Calculated properties

| crystal | symmetry | functional | theoretical least direct gap [eV] |
|---|---|---|---|
| orthorhombic Cd2ZnBe7Te10 | Pmm2 | HSE06 hybrid DFT | 2.33 |